Simulation summary

At the r²SCAN+rVV10 level, the (001) face of Tl2TeCl2Br4 (C2/m) (film thickness 12.1 Å) shows an electron affinity of 4.2 eV.

At the HSEsol level, the (010) face of KTlCdSnTe4 (I222) (film thickness 12.6 Å) shows an electron affinity of 4.1 eV.